## CH2 adsorbed on the (100) facet of RuAl with Al as the terminating layer
rev-vdW-DF2 results
remark: this method missed its lab check
ΔEf [CH4(g)/H2(g) reference]: 1.08 eV

## NbCl5 + SiH4 → Nb(SiH3)Cl4 + HCl silylation transition state in the gas phase, on the singlet surface
ωB97X-D3(BJ) results
H-Cl distance (forming bond): 1.42 Å
Mayer bond order of the forming H-Cl bond: 0.60

## antimony-doped wurtzite AlN (16.7% of cation sites), fully relaxed Al40Sb8N48 supercell, one special quasi-random structure
DFT (PBEsol) results
remark: the gap is narrow, which makes responses unsure
ε⊥(0) relative to c at fixed strain: 16.76
c-axis static dielectric constant, strain-clamped: 21.01

## the gas-phase dissociation TeH(NHMe)⁺ → TeH + NHMe⁺ (rearranged)
ωB97M-V//ωB97X-D3(BJ) results
remark: not checked against measurements
fragmentation energy at 0 K: -0.02 eV

## CH3CH(CH2)NCHCNC(CH2)CH3 adsorbed on Ni-terminated δ-Ni2Si(100) (axes b < a < c)
rev-vdW-DF2 results
Bader charge on the adsorbate (net): -1.19 e
Δφ on adsorption at 1.57 nm² per adsorbate: -0.68 eV
highest harmonic vibrational frequency of the adsorbate: 3103 1/cm

## CNH adsorbed on the (110) facet of Al3Ta with Al as the terminating layer
optB88-vdW//rev-vdW-DF2 results
remark: the same calculation in rev-vdW-DF2 missed its lab check
formation energy (gas-phase references: CH4, NH3, H2): 2.24 eV

## 4H-CSi, Sn at the Si position (SnSi), 4H, hex. Si lattice site, uncharged
hybrid DFT (HSE06) results
remark: from a small supercell, whose images affect the defect strongly
Sn self-force constant along the softest principal axis: 25.8 eV/Å²
Sn self-force constant in the principal direction of intermediate stiffness: 26.5 eV/Å²
on-site IFC of Sn (stiffest axis): 26.5 eV/Å²

## amorphous InGaZnO_x (In/Ga/Zn molar ratio 3/1/1), Zn atom (bonded to 4 O; 3.78 Å from the defect) at interstitial H (charge -1; as a hydroxyl; nearest metals Zn at 2.3 Å, Zn at 2.4 Å, Ga at 2.5 Å, Ga at 2.6 Å and In at 2.6 Å)
DFT (r2SCAN) results
remark: such values missed their lab check; a learned potential made the glass; it may ionize in a larger cell; metals trap two of the electrons, and in HSE06 such forms are almost never as stable as charge +1
C_Q(⁶⁷Zn): 9.3 MHz
electric field gradient asymmetry parameter: 0.64

## low-density amorphous InGaZnO4 (4.75 g/cm³), O atom (neighbours Ga at 1.92 Å (which has 4 O), In at 2.19 Å (5 O), In at 2.23 Å (5 O), Zn at 2.23 Å (4 O); 3.85 Å from the defect) at an O vacancy (charge 0; the missing O was bonded to 2 Ga and 1 Zn; nearest metals Ga at 2.1 Å, Ga at 2.4 Å, Zn at 2.6 Å, In at 3.6 Å and In at 3.6 Å)
LAK with a full core hole on r2SCAN geometries results
remark: such values missed their lab check; a learned potential made the glass
O K-edge absorption onset shift relative to the same atom without the defect: 0.06 eV
ΔE_centroid (O K-edge XAS, relative to the same atom without the defect): -0.02 eV

## interstitial F in amorphous In-Zn-O with an In/Zn atomic ratio of 1/2, site occupied as fluoride at defect charge -1, Zn cations 1.88, 2.26 and 2.30 Å from F, electron chemical potential at the CBM, ½F2 reference state
hybrid DFT (HSE06) results
remark: a learned potential made the glass; not checked against measurements; one site in one model
formation energy at charge -1: -2.55 eV

## hafnon (HfO4Si), vacancy–F complex (VO–FO), in the lowest-energy configuration along its migration path
DFT (r2SCAN) results
remark: a rival form or path lies close; not checked against measurements
minimum principal component of the elastic dipole tensor, charge state +1, Fermi level at the valence band maximum (positive for expansion): -8.8 eV
middle eigenvalue of the elastic dipole tensor, charge state +1, EF at the valence band maximum (positive for lattice expansion): -3.6 eV
largest eigenvalue of the defect force-dipole tensor at charge +1, with the Fermi level at the valence band edge (positive when the defect expands the lattice): -0.3 eV

## the gas-phase reaction WOBr2 → WOBr + Br
CCSD(T)//PBE0-D3(BJ) results
remark: not checked against measurements; a ground state's spin is unsure
ΔrH(298 K): 384.8 kJ/mol

## 2H-AlN, Al antisite on the N site (AlN), charge 0, spin 1, about C3v symmetry, nucleus: Al with 4 N at 1.87 to 1.90 Å, 4.88 Å from the atom with the most spin, mean of 6 alike
DD-PBE0 on HSE06 geometries results
remark: the isotropic part lacks core polarization
²⁷Al isotropic hyperfine coupling constant: 7.03 MHz
²⁷Al dipolar hyperfine coupling b (A∥ = a_iso + 2b): 0.80 MHz

## neutral Cd atom interacting with a neutral Ta atom in vacuum, lowest-energy electronic state found
scalar-relativistic r2SCAN results
HOMO energy at 0.9 Å: -4.61 eV
HOMO energy at 1 Å: -4.75 eV
HOMO energy at 1.1 Å: -4.91 eV
HOMO energy at 1.2 Å: -4.99 eV
HOMO energy at 1.3 Å: -4.96 eV
HOMO energy at 1.4 Å: -4.76 eV

## Ti2AlN (P63/mmc), Cu migration by the vacancy mechanism, on Al's site, paired with a vacancy of Al
optB86b-vdW on r2SCAN geometries results
remark: not checked against measurements
Eb(solute–vacancy), with Eb > 0 for attraction: -0.06 eV

## hydroxylated monoclinic HfO2(-111), with 2.3 terminal OH and 2.3 bridging OH per nm², band of the skeletal bend at C bonded to C and two O (mixed with the skeletal bend at Hf bonded to seven O; symmetric C-F stretch of CF bonded to C and two F; the higher in wavenumber of 2 such; one mode per cell) at the reacting site after the step OH* + CF3COOH → O2CCF3* + H2O, 1.3 nm² cell
rev-vdW-DF2 results
remark: such values missed their lab check in r2SCAN+rVV10; the product may have lower forms
band position (harmonic approximation): 823 1/cm